First-principles data

Task: estimate the LAK on r²SCAN geometries result for AlSb (F-43m) with C on 1.56% of the Al sites (2.7×10²⁰ cm⁻³) (periodic array of neutral dopants, at the undoped r2SCAN+rVV10 lattice, no spin-orbit coupling) (remark: not checked against measurements).
Answer: L-valley offset from the conduction band edge in the undoped material 0.216 eV, change with doping in the height of the L valley above the conduction band edge 0.004 eV, energy of the Γ valley above the CBM (undoped) 0.706 eV and Δ(E_Γ − E_c) of the Γ conduction valley on doping 0.002 eV

Task: estimate the TASK on r²SCAN geometries result for Ga-doped ZnTe (F-43m, 6.25% of Zn sites substituted, 1.1×10²¹ cm⁻³) (neutral dopants in a periodic supercell, lattice constants fixed at the undoped r2SCAN+rVV10 values, without SOC) (remark: not checked against measurements).
Answer: L-valley offset from the conduction band edge in the undoped material 0.263 eV

Task: estimate the r2SCAN result for heavily doped SiGe (F-43m) with 3.12% substitution of Ge by Be ([Be] = 7.3×10²⁰ cm⁻³) (chemically ordered alloy, periodic neutral impurities, r2SCAN lattice of the undoped host, spin-orbit coupling neglected) (remark: not checked against measurements).
Answer: L-valley offset from the conduction band edge in the undoped material 0.421 eV and change with doping in the height of the L valley above the conduction band edge 0.015 eV

Task: estimate the LAK on r²SCAN geometries result for heavily doped GaSb (F-43m) with 3.12% substitution of Sb by Ge ([Ge] = 5.5×10²⁰ cm⁻³) (neutral dopants in a periodic supercell, lattice constants fixed at the undoped r2SCAN+rVV10 values, without SOC) (remark: not checked against measurements).
Answer: L-valley offset from the conduction band edge in the undoped material 0.126 eV, change with doping in the height of the L valley above the conduction band edge 0.014 eV, Δ-valley energy at 0.81 Γ–X relative to the CBM (undoped) 0.455 eV and shift in CB valley position relative to E_C after doping, at 0.81 of the distance from the zone center to X 0.023 eV

Q: What does HSE06 on r²SCAN geometries give for GaAs (F-43m) with F on 3.12% of the As sites (6.9×10²⁰ cm⁻³) (periodic doping, neutral dopants in a C_2v configuration, cell held at the pristine r2SCAN size and shape, no spin-orbit interaction) (remark: not checked against measurements)?
A: The L-valley offset from the conduction band edge in the undoped material is 0.411 eV and the change with doping in the height of the L valley above the conduction band edge is -0.118 eV.

Task: estimate the r2SCAN result for AlSb (F-43m) with O on 1.56% of the Sb sites (2.7×10²⁰ cm⁻³) (periodic array of neutral dopants, at the undoped r2SCAN+rVV10 lattice, site symmetry 3m, no spin-orbit coupling) (remark: not checked against measurements).
Answer: L-valley offset from the conduction band edge in the undoped material 0.229 eV, change with doping in the height of the L valley above the conduction band edge 0.024 eV, energy of the Γ valley above the CBM (undoped) 0.626 eV and Δ(E_Γ − E_c) of the Γ conduction valley on doping 0.031 eV

Q: What does r2SCAN give for heavily doped AlSb (F-43m) with 3.12% substitution of Sb by Ge ([Ge] = 5.4×10²⁰ cm⁻³) (neutral dopants in a periodic supercell, lattice constants fixed at the undoped r2SCAN+rVV10 values, without SOC) (remark: not checked against measurements)?
A: The L-valley offset from the conduction band edge in the undoped material is 0.229 eV, the change with doping in the height of the L valley above the conduction band edge is -0.008 eV, the energy of the Γ valley above the CBM (undoped) is 0.626 eV and the Δ(E_Γ − E_c) of the Γ conduction valley on doping is -0.026 eV.